DFT results

Formula	Symmetry	Case	Functional	Remark	Result
Y4Si3	I-43d	S_i center	DFT (r2SCAN)	with one Si atom pushed out of its site, with the framework broken	Eb of one added S atom 0.68 eV
Pt6TaY	P4/mmm	S_i center	DFT (r2SCAN)	-	Eb of one added S atom -3.26 eV; ΔV_rel(S_i) 25.4 Å3; M_tot(host cell + one S atom) − M_tot(host cell) 0.00 Bohr magnetons